DFT results

Within r2SCAN on r2SCAN+rVV10 geometries, a C atom (bonded to H and 2 C; one of 4 alike) of intact adsorbed benzotriazole on dried amorphous SiO2 substrate with exposed, strained silicon sites and 1.4 × 10¹⁴ free OH groups per cm² (θ = 0.69 nm⁻²) (remark: one small patch, and a learned potential made the glass; the surface is metastable, as it has a lower form) is found to have a ground-state q_Bader(C) of 0.10 e, a Bader charge on C in the core-hole state, including the charge of the hole of -1.20 e, an adsorbate Bader electron gain in the core-hole state (overstates charge transfer) of 0.08 and an initial-state ΔBE(C 1s) range across like atoms (max − min) of 0.55 eV.